Computed values

Q: What does HSE06 give for magnesium hexafluorotitanate (space group Fm$\bar{3}$m, No. 225)?
A: The heat of formation is -3.7 eV/atom.

Q: What does PET-MAD-S 1.6 (machine-learned potential) give for K$_{3}$Lu$_{3}$Se$_{4}$S$_{2}$ (space group C2/m, No. 12)?
A: The polycrystalline shear wave velocity is 2.232 km/s and the Θ$_{D}$ (elastic) is 245.4 K.

Q: What does HSE06 give for wurtzite zinc selenide (space group P6$_{3}$mc, No. 186) (+3.6% shear, axes [11$\bar{2}$0] and [1$\bar{1}$00])?
A: The calculated band gap is 2.4 eV.
When unstrained ZnSe (wurtzite, P63mc) is measured, the band gap is 2.8 eV.

Task: estimate the SevenNet-l3i5 (machine-learned potential) result for Lu$_{2}$OSeF$_{2}$ (space group R$\bar{3}$m, No. 166) (+2% equibiaxial strain in (11$\bar{2}$0)).
Answer: energy difference ΔE with respect to the unstrained lattice 5.423 meV per atom and mean in-plane stress σ$_{∥}$ (positive = tensile) 2.775 GPa